Computed values

[DFT-PBE] YAuAs2 [P4/nmm]: average volume per atom = 20.6 Å³/atom
[HSE03] InGaS3, sheet: calculated electronic band gap = 1.59 eV
[vdW-DF2] Ga2CS [#160]: average electron effective mass = 0.10 mₑ
[MACE-MPA-0 (machine-learned potential)] B1 SrTe, biaxial ε∥ = -1.6%, (001) plane: E_strained − E_unstrained = 5.671 meV/atom, average in-plane stress (tensile positive) = -1.562 GPa
[DFT-PBE] pyrochlore Y2Hf2O7 [#227], -0.5% strain applied along the [110] axis: E_strained − E_unstrained = 0.285 meV/atom, uniaxial stress (tension positive) = -1.200 GPa
[DFT (LDA)] Zr4Pt3NiGe4 [#160] (remark: doubtful: it includes the strain energy of another functional's geometry): E_f = -0.96 eV/atom
[MACE-MPA-0+D3(BJ) (machine-learned potential)] W2S3Se [#26]: energy relative to the ordered Pmm2 structure = -1.415 meV/atom
[DFT (LDA)] PtSe [#216] (remark: doubtful: it includes the strain energy of another functional's geometry): relative total energy (P42/m phase taken as zero) = 356.1 meV/atom